crystal; space group; system; method; E(compound) − E(competing-phase mixture) in DFT-LDA [meV per atom]
Pd3ZnIn2; P-3m1, no. 164; compare: mixture; LDA against the same mixture; 30
GaAlCl4 (gallium(I) tetrachloroaluminate); I41/a, no. 88; compare: mixture; LDA against the same mixture; 57
SrCu2O2; I41/amd, no. 141; compare: mixture; LDA against the same mixture; 29
LiSn2; P4/mmm, no. 123; compare: mixture; LDA against the same mixture; -6
K3NaB3N3; P3, no. 143; compare: mixture; LDA against the same mixture; 39
YPd2Bi; Fm-3m, no. 225; compare: mixture; LDA against the same mixture; 96
BaCu2Sn2; C2/m, no. 12; compare: mixture; LDA against the same mixture; 10
LiSn3; F-43m, no. 216; compare: mixture; LDA against the same mixture; 68
LuMg2Ga2; I4/mmm; compare: mixture; LDA against the same mixture; 62
IrSb; P63/mmc, no. 194; compare: mixture; LDA against the same mixture; 112